Calculated properties

Within LAK + Landauer transport, Al guest atoms at the symmetric (10-13)[1-210] tilt boundary of hcp Ru (occupying Ru lattice sites, 1.5 solutes per nm²) (remark: the same calculation in r2SCAN missed its lab check on pure metals' clean boundaries; may not be converged) is found to have a specific resistance added to the clean boundary's of 0.088 fΩ m², a specific resistance of 0.407 fΩ m², a mean electron reflection probability of 41.9 % and a Landauer conductance per area of 1.030 ×10¹⁵ S/m².
Within HISS, a dangling bond of Si3≡Si• type near the Si(001)/HfO2 interface (0.7 Å into the Si from interface 2, the lower (001) face of Si against HfO2, total charge 0, reaction: Si• + H2O → Si-OH + H) (remark: one path at one site in one model; the molecule starts bonded to another atom; the released atom ends up bonded, not free; an end point may not be fully relaxed; more than one step, with one saddle converged; not checked against measurements) is found to have a forward barrier of 0.36 eV.
the gas-phase reaction MoCl5 + HF → MoFCl4 + HCl was studied in PBE0-D3(BJ) (remark: not checked against measurements; the barrier from the reactants' complex may be much higher), where its activation enthalpy at 298 K (one step, from separated reactants) equals 20.2 kJ/mol and its activation entropy at 298 K and 1 bar (one step, from separated reactants) equals -140 J/(mol K).
The reaction CF3COOH → O2CCF3* + H* (opening one of the surface's Si-N bonds) on amorphous Si3N4, surface groups: 4.3 NH2/nm² + 4.3 NH/nm² (cell footprint 1.16 nm²) was studied in HSE06-D3(BJ)//r2SCAN+rVV10 (remark: r2SCAN+rVV10 missed its lab check on barriers; its edge-sharing tetrahedra may be unusually reactive; one patch of a glass that a learned potential made; the slab has a lower form), where its activation barrier (from the adsorbed state) equals 0.05 eV, its transition-state energy (relative to the separated reactants) equals -0.87 eV and its largest barrier from a minimum on the path itself equals 0.48 eV.